First-principles data

r2SCAN+D3(BJ)-ATM predicts that Sn3Pt2IrRu3Ti3 (Imm2, orthorhombic) (uniaxial [100] strain of +2.25%, laterally clamped) (remark: doubtful: the average over energy may be far from the value at the Fermi level itself, and can even change the other way) has a DOS within ~0.4 eV of EF of 0.341 states/eV per atom.
DFT-LDA predicts that LaFCl2 (R3m) (+1.5% uniaxial strain along [1-100]) has a calculated band gap of 4.05 eV.
PET-MAD-S 1.6 (machine-learned potential) predicts that the Y-Pd compound YPd (Pm-3m, cubic) has a formation energy per atom of -0.92 eV/atom. Experimentally, YPd (phase not stated) has a formation enthalpy of -190 kJ/mol (298 K, high temperature calorimetry).
vdW-DF gives Pd3Al (I4/mmm) a V/N of 15.7 A^3/atom.